Simulation summary

rVV10 predicts that a substitutional chlorine impurity at the iodine site (site 3 of 3) in ordered TiBr0.5I2.5 (Amm2, No. 38) (sublattice concentration 1/20) has a N(E) within ~0.4 eV of EF of 0.818 states/eV per atom, a total magnetization of the cell of 0.068 μ_B and a largest local spin magnetic moment μ_spin of 0.017 μ_B. DFT (r2SCAN) gives a neutral oxygen self-interstitial in GdNi2O4 (I41/a, No. 88) (28 atoms per supercell) a N(E) within ~0.4 eV of EF of 0.275 states/eV per atom, a spin polarization ratio near the Fermi energy of -58.37 %, a total magnetization of the cell of 32 μ_B and a largest local spin magnetic moment μ_spin of 6.748 μ_B. DFT (r2SCAN) predicts that a substitutional gallium impurity at the cobalt site in MnCoPt6 (P4/mmm, No. 123) (sublattice concentration 1/4) (remark: not the ground state) has a N(E) within ~0.4 eV of EF of 0.740 states/eV per atom, a spin polarization ratio near the Fermi energy of -2.76 % and a largest local spin magnetic moment μ_spin of 4.176 μ_B. DFT (PBEsol) gives Ni8In2Bi (P4/mmm, No. 123) a N(E) within ~0.4 eV of EF of 1.041 states/eV per atom. DFT (PBEsol) predicts that Zr2IrCo3 (R-3m, No. 166) has a N(E) within ~0.4 eV of EF of 1.215 states/eV per atom. r2SCAN+rVV10 predicts that Cr substituting for V in V3Te (Pm-3n) (1 in 24) has a N(E) within ~0.4 eV of EF of 0.627 states/eV per atom. DFT (r2SCAN) gives a neutral Mg-on-Rh antisite in MgRh2PdB (P4/mmm) (30-atom cell) a N(E) within ~0.4 eV of EF of 0.562 states/eV per atom. DFT (PBEsol) gives Ti3V3C5N (P4/mmm, No. 123) a N(E) within ~0.4 eV of EF of 0.452 states/eV per atom, a spin polarization ratio near the Fermi energy of 0.96 % and a largest local spin magnetic moment μ_spin of 0.071 μ_B.